Calculated properties

When the (011) surface of orthorhombic PtSi (Pnma) (outer planes as cut: Si2/Pt2/Pt2/Si2 at depths of 0.0/0.9/1.2/2.1 Å, axes: 5.7 × 3.6 × 6.0 Å) is calculated with RPBE//rev-vdW-DF2 (remark: not checked against measurements), the γ_surf is 0.92 J m⁻².

We ran r²SCAN on r²SCAN+rVV10 geometries on a surface Si atom (bonded to O and 2 C, and to O of the adsorbate; 1.4 Å below the adsorbate-free surface's top heavy atom) beside reacted CF3COOH (turned into C3H4F3O2 (with CH3 from the slab, on Si)) on α-cristobalite SiO2(101) with OSiMe3 and OH coverages of 2.4 and 2.4 nm⁻² (surface coverage 0.61 nm⁻²) (remark: one of several forms of this termination; other products may be lower) and found that its initial-state Bader charge of Si (no core hole) is 3.00 e and its atoms-in-molecules (AIM) charge on Si with the core vacancy present and its charge counted is 2.57 e.